Computed values

V2O5 (C2/m), (0 0 1)-oriented surface, O-terminated, with V beneath by r²SCAN+rVV10 => perpendicular relaxation of the outermost oxygen atoms away from the slab's central plane 0.01 Å
ErB2C2 (P4/mbm), (1 0 0)-oriented surface, terminated by half a plane of Er, with B beneath by r²SCAN => perpendicular relaxation of the outermost erbium atoms away from the slab's central plane -0.22 Å
La4Al2O9 (P2_1/c), (2 0 -1)-oriented surface, AlO2-terminated, with La4O5 beneath by r²SCAN => perpendicular relaxation of the outermost oxygen atoms away from the slab's central plane -0.16 Å, perpendicular relaxation of the outermost aluminum atoms away from the slab's central plane -0.48 Å
BaIrP (P2_13), (1 0 0)-oriented surface, Ir-terminated, with Ba beneath by r²SCAN => perpendicular relaxation of the outermost iridium atoms away from the slab's central plane -0.51 Å
W6Fe6C (Fd-3m), (1 0 0)-oriented surface, terminated by half a plane of Fe, with 2 Fe and W beneath by r²SCAN => perpendicular relaxation of the outermost iron atoms away from the slab's central plane -0.07 Å
TiGe (Pnma), (1 0 0)-oriented surface, Ge-terminated, with Ti beneath by r²SCAN => perpendicular relaxation of the outermost germanium atoms away from the slab's central plane 0.00 Å
MgP2O6 (C2/c), (1 1 0)-oriented surface, O-terminated, with MgO beneath by r²SCAN => perpendicular relaxation of the outermost oxygen atoms away from the slab's central plane 0.13 Å
CuSbS3 (R-3), (01-12)-oriented surface, S-terminated, with Sb beneath by r²SCAN+rVV10 => perpendicular relaxation of the outermost sulfur atoms away from the slab's central plane -0.16 Å
6H-ZnS, (21-30)-oriented surface, ZnS-terminated, with ZnS beneath by r²SCAN => perpendicular relaxation of the outermost sulfur atoms away from the slab's central plane 0.19 Å
LaPd4Pt2 (I4/mmm), (1 0 1)-oriented surface, terminated by half a plane of La, with Pt beneath by r²SCAN => perpendicular relaxation of the outermost lanthanum atoms away from the slab's central plane -0.40 Å
Zr3IrS (Cmcm), (0 0 1)-oriented surface, terminated by half a plane of S, with Zr beneath by r²SCAN => perpendicular relaxation of the outermost sulfur atoms away from the slab's central plane 0.16 Å
Ta2O5 (Pmma), (1 0 2)-oriented surface, terminated by half a plane of TaO, with O beneath by r²SCAN => perpendicular relaxation of the outermost tantalum atoms away from the slab's central plane -0.12 Å, perpendicular relaxation of the outermost oxygen atoms away from the slab's central plane 0.51 Å
Pt2HfSi (Cmcm), (1 1 2)-oriented surface, PtSi-terminated, with PtHf beneath by r²SCAN => perpendicular relaxation of the outermost silicon atoms away from the slab's central plane 0.04 Å, perpendicular relaxation of the outermost platinum atoms away from the slab's central plane -0.23 Å
triclinic Mg2B2O5, (1 0 -1)-oriented surface, O-terminated, with Mg beneath by r²SCAN => perpendicular relaxation of the outermost oxygen atoms away from the slab's central plane 0.06 Å
CoIrP (F-43m), (1 0 0)-oriented surface, terminated by half a plane of P, with CoIr beneath by r²SCAN => perpendicular relaxation of the outermost phosphorus atoms away from the slab's central plane -0.32 Å
MgZrNi2Bi2 (I-42d), (1 0 1)-oriented surface, terminated by half a plane of Ni, with MgBi beneath by r²SCAN => perpendicular relaxation of the outermost nickel atoms away from the slab's central plane -0.34 Å
Pr2Ta2O7Cl2 (C2/m), (0 1 0)-oriented surface, Pr2Ta2O7Cl2-terminated, with Pr2Ta2O7Cl2 beneath by r²SCAN => perpendicular relaxation of the outermost praseodymium atoms away from the slab's central plane -0.10 Å, perpendicular relaxation of the outermost tantalum atoms away from the slab's central plane -0.13 Å, perpendicular relaxation of the outermost chlorine atoms away from the slab's central plane 0.36 Å
cubic TiS2 (Fd-3m), (1 1 1)-oriented surface, terminated by half a plane of Ti, with 4 S beneath by r²SCAN => perpendicular relaxation of the outermost titanium atoms away from the slab's central plane -0.47 Å
Ag3O (P-31m), (10-11)-oriented surface, Ag-terminated, with O beneath by r²SCAN => perpendicular relaxation of the outermost silver atoms away from the slab's central plane -0.20 Å
westerveldite (FeAs), (1 0 0)-oriented surface, terminated by half a plane of Fe, with As beneath by r²SCAN => perpendicular relaxation of the outermost iron atoms away from the slab's central plane -0.09 Å
HoPdAs (Pnma), (1 0 0)-oriented surface, Ho-terminated, with Pd beneath by r²SCAN => perpendicular relaxation of the outermost holmium atoms away from the slab's central plane -0.23 Å
Pd2Si (Pnma), (100) surface, ending in Pd over Pd and 2 Si by r²SCAN => perpendicular relaxation of the outermost palladium atoms away from the slab's central plane -0.42 Å
ZrVSi (P4/nmm), (0 0 1)-oriented surface, Zr-terminated, with Si beneath by r²SCAN => perpendicular relaxation of the outermost zirconium atoms away from the slab's central plane -0.17 Å
MoSi2-type FeAl2, (0 0 1)-oriented surface, Al-terminated, with Fe beneath by r²SCAN => perpendicular relaxation of the outermost aluminum atoms away from the slab's central plane 0.04 Å